The (010) face of WMoSi4 (tungsten molybdenum silicide) (No. 59) (11.8 Å film) was studied in PET-OMat-S (machine-learned potential), where its surface energy equals 2.19 J/m².
Within DFT-LDA, the (100) face of InAl2PAs2 (No. 119) (6.1 Å film) (remark: doubtful: it includes the strain energy of another functional's geometry) is found to have a surface energy of 0.90 J/m².
Within GGA-PBEsol, the (110) face of Li (No. 225) (9.2 Å film) is found to have a surface energy of 0.56 J/m².
The (100) face of RbCuTe (rubidium copper telluride) (No. 129) (11.8 Å film) was studied in r2SCAN meta-GGA (remark: doubtful: it includes the strain energy of another functional's geometry), where its surface energy equals 0.18 J/m².
Within MACE-MPA-0 (machine-learned potential), the (010) face of TaWSi4 (tantalum tungsten silicide) (No. 65) (8.0 Å film) is found to have a surface energy of 2.05 J/m².
Within PET-OMat-S (machine-learned potential), the (11-20) face of AgCrTe2 (silver chromium telluride) (No. 164) (6.3 Å film) is found to have a surface energy of 0.46 J/m².
Experiment gives Ti (phase not stated) a mean surface energy of 1.7 J/m² (high temperature, printed temperature unit doubtful). The (110) face of Ti (No. 225) (5.7 Å film) was studied in GGA-PBEsol, where its surface energy equals 2.11 J/m².
The (100) face of Mg2SnSiN4 (No. 82) (11.8 Å film) was studied in PET-OMAD-S (machine-learned potential), where its surface energy equals 2.90 J/m².
Within PET-MAD-S 1.6 (machine-learned potential), the (100) face of orthorhombic SrZrO3 (No. 62) (8.7 Å film) is found to have a surface energy of 1.38 J/m².
The (11-20) surface of AlInN2 (R3m) (6.6 Å film) was studied in GGA-PBEsol, where its surface energy equals 1.57 J/m².
The (010) face of alpha-Bi2O3 (No. 14) (8.1 Å film) was studied in rSCAN (remark: doubtful: it includes the strain energy of another functional's geometry), where its surface energy equals 0.33 J/m².
The (11-20) face of MgInAlO4 (magnesium indium aluminum oxide) (No. 160) (6.6 Å film) was studied in GGA-PBEsol, where its surface energy equals 1.28 J/m².